Computed values

At the HSE06 level, a neutral native niobium interstitial in rhombohedral Ba$_2$BiNbO$_6$ (R3, #146) (30-atom cell) (remark: doubtful) shows a net spin magnetization integrated over the cell of 0.500 Bohr magnetons and a largest on-site spin moment of 0.194 Bohr magnetons. At the optB86b-vdW level, a (100)-oriented surface of monoclinic Zn$_4$Ga$_5$Al$_2$ (C2/m, #12) (10.4 Å film) shows an electronic density of states near the Fermi level (within about 0.2 eV) of 0.346 states/eV per atom. According to LDA, rhombohedral MnSnIn$_4$S$_8$ (R3m, #160) (remark: not the ground state) has an electronic density of states near the Fermi level (within about 0.4 eV) of 0.314 states/eV per atom, a spin polarisation in the vicinity of the Fermi level of -55.18 % and a largest on-site spin moment of 1.499 Bohr magnetons. According to HSE06, a (100)-oriented surface of orthorhombic SrPtAuAl$_5$ (Imm2, #44) (8.2 Å film) (remark: doubtful) has an electronic density of states near the Fermi level (within about 0.2 eV) of 0.435 states/eV per atom.